DFT results

According to HSE06, cubic LiHfIrGe in F-43m, cubic (on the lattice of LiHfIrSi) has a theoretical band gap of 2.28 eV.